* methylated a-SiO2 (SiOCH model) with 2.8 Si-CH3 and 1.4 OH per nm², H2 adsorbed on a full inhibitor layer of CF3COOH (bound by CF3COOH + OH* → C2O2F3* + H2O; 0.7 per nm²), supercell area 1.45 nm², p_gas = 10 Pa: transition-state theory on rev-vdW-DF2//r2SCAN+rVV10 (remark: r2SCAN+rVV10 missed its lab check on layers' densities and losses; one patch of a glass that a learned potential made; the slab may have a lower form) log10 of the equilibrium fractional coverage by the intact molecule at 250 °C, ignoring reactions -6.7
* amorphous Ta2O5 with 4.7 OH/nm², MoO2Cl2 adsorbed on a full inhibitor layer of acetic acid (bound by AcOH + OH* → C2H3O2* + H2O; 3.9 per nm²), less one molecule per cell,, supercell area 1.27 nm², p_gas = 10 Pa: transition-state theory on optB88-vdW//r2SCAN+rVV10 (remark: not checked against measurements; one patch of a glass that a learned potential made; the slab has a lower form; with estimated vibrations) log10 of the equilibrium fractional coverage by the intact molecule at 400 °C, ignoring reactions -1.7
* amorphous Al2O3 with 7.2 OH/nm², MoOF4 adsorbed on a full inhibitor layer of bis(dimethylamino)dimethylsilane (bound by SiMe2(NMe2)2 + H* → SiC4H12N* + C2H7N; 1.8 per nm²), supercell area 1.11 nm², p_gas = 10 Pa: transition-state theory on r2SCAN+rVV10 (remark: not checked against measurements; one patch of a glass that a learned potential made; the slab has a lower form; with estimated vibrations) log10 of the equilibrium fractional coverage by the intact molecule at 400 °C, ignoring reactions -3.1
* a-Si3N4 slab terminated by NH2 (4.3 nm⁻²) and NH (4.3 nm⁻²), TaCl5 adsorbed, supercell area 1.16 nm², p_gas = 10 Pa: transition-state theory on rev-vdW-DF2//r2SCAN+rVV10 (remark: not checked against measurements; includes a surface proton's move; one patch of a glass that a learned potential made; the slab has a lower form) log10 of the equilibrium fractional coverage by the intact molecule at 250 °C, ignoring reactions 0.0